DFT results

Meep, on r2SCAN with the gap of HSE06 gives vanadium(II) selenide (VSe) (P6₃/mmc) a wire-grid extinction ratio at 365 nm of 20.2 dB and a wire-grid transmittance at 365 nm of 69 %. r2SCAN+rVV10 gives CdSnSbP (Cc) a shear modulus of 25 GPa and a Young's modulus of 65 GPa. r2SCAN+rVV10 gives the (111) surface of Hf2CuSi4 (Cmcm) a surface energy of 2.14 J/m². DFT (r2SCAN) gives double perovskite strontium aluminum niobate a density of 5.50 g/cm³, an energy above competing phases of -47 meV/atom and a cohesive energy of 6.36 eV/atom.